Simulation summary

(110)-oriented Bi3IrO6 surface in #206 by r²SCAN → surface energy per unit area 0.1 J m-2
(111)-oriented Al2Be2Co4O11 surface in #15, no spin by GGA-PBEsol → surface energy per unit area 1.8 J m-2
Br2Cd3Te2 in #115 by r²SCAN+rVV10 → ΔHf -0.7 eV per atom
Li3NbS8Zn4 in #3 by HSE06 → calculated minimum direct band gap 2.89 eV
InGa7As8 in F-43m by HSE06 → calculated Eg^SOC 1.02 eV
K2Ni2O7Si2 in #193 by r²SCAN+U → V/N 11 Å³ per atom
As2GaGeRh4 in #1 by r²SCAN+rVV10 → ΔHf -0.5 eV per atom
AlOs2Ta in #225 by r²SCAN+rVV10 → G-modulus 167 GPa, Young's modulus (Y) 422 GPa
(10-10)-oriented GaIr3 surface in #194 by r²SCAN → workfunction 5.0 eV
Co8Ga3SiTa3Ti in #221 by r²SCAN → V/N 13 Å³ per atom
Be6Mg4O25P6 in #195 by HSE06 → calculated minimum direct band gap 6.45 eV
(001)-oriented S4Sb3Ta2 surface in #11 by r²SCAN+D4 → workfunction 6.0 eV
La6Ce3N10 in R3m by r²SCAN → V/N 18 Å³ per atom
Ni3Pt5 in #164 by r²SCAN (remark: the magnetic order is undecided) → maximum on-site magnetic moment 1.07 μB, μ0M 0.42 T, abs(P(EF)) 6 %, energetic preference for ferromagnetism over the lowest-lying alternative ordering -1 meV per magnetic atom
AgCu2S4Sb in #82 by HSE06 → calculated minimum direct band gap 0.83 eV, calculated Eg^SOC 0.82 eV, crystal density 4.75 g/cc, formation energy ΔEcp relative to the most competing phases 19 meV per atom
C2Cs2O4 in #14 by r²SCAN+rVV10 → ΔHf -1.7 eV per atom